Calculated properties

ScBiSe₂Te [R3m, No. 160] | r2SCAN+rVV10 | reciprocal of the direction-averaged inverse hole effective mass 0.234 m0
chalcopyrite silver aluminum ditelluride, (001) in-plane biaxial strain of +1.6% | PBE+SOC | reciprocal of the direction-averaged inverse hole effective mass 0.180 m0
Sr₃Zr₂TiO₉ [Cmmm, No. 65], +1.5% shear, axes [010] and [100] | AM05 | reciprocal of the direction-averaged inverse hole effective mass 1.361 m0
BST 50/50 [Cm, No. 8], +1.5% shear, axes [100] and [010] | r2SCAN meta-GGA (remark: doubtful) | reciprocal of the direction-averaged inverse hole effective mass 1.241 m0
Sc₂GaAlO₆ [R3, No. 146] | DFT (PBE) (remark: doubtful) | reciprocal of the direction-averaged inverse hole effective mass 1.327 m0
GeBiSbTe₄ [R3̄m, No. 166], uniaxially strained by -1% along [11̄00] | rVV10 | reciprocal of the direction-averaged inverse hole effective mass 0.084 m0 | E(ε) − E(0) 0.380 meV per atom | σ (uniaxial, tension positive) -0.442 GPa
GeZrO₄ [Pc, No. 7] | DFT (PBEsol) (remark: doubtful) | reciprocal of the direction-averaged inverse hole effective mass 3.247 m0
SnSi₃O₈ [C2, No. 5] | RPBE (remark: doubtful) | reciprocal of the direction-averaged inverse hole effective mass 4.243 m0
Hf₂GeSiO₈ [Cmm2, No. 35] | DFT (PBEsol) | reciprocal of the direction-averaged inverse hole effective mass 2.013 m0
Cd₃F₂Br₂Cl₂ [Fmmm, No. 69], +1% uniaxial deformation along [001], cell otherwise fixed | DFT (PBE) (remark: doubtful) | reciprocal of the direction-averaged inverse hole effective mass 2.946 m0
LaGa2BO6 [R32] | DFT (PBE) (remark: doubtful) | reciprocal of the direction-averaged inverse hole effective mass 1.775 m0
marcasite-type OsAs₂, +1.5% biaxial strain in (010), no Poisson relaxation | DFT (PBE) | reciprocal of the direction-averaged inverse hole effective mass 1.104 m0 | E(ε) − E(0) 9.149 meV per atom | average in-plane normal stress (+ tensile, − compressive) 5.592 GPa
Pb₃CdSSe₃ [R3m, No. 160], (0001) in-plane biaxial strain of +2% | DFT (PBE) | reciprocal of the direction-averaged inverse hole effective mass 0.223 m0 | E(ε) − E(0) 5.210 meV per atom | average in-plane normal stress (+ tensile, − compressive) 1.468 GPa
SiO2 [I4/mmm], at 12 GPa | DFT (PBE) | reciprocal of the direction-averaged inverse hole effective mass 1.701 m0
germanium(II) sulfide, 2D sheet, in-plane εxx = εyy = +1.2% | GLLB-SC | reciprocal of the direction-averaged inverse hole effective mass 0.743 m0
K3TeF [Pm-3m], +1.2% biaxial strain in the (001) plane | TASK | reciprocal of the direction-averaged inverse hole effective mass 0.992 m0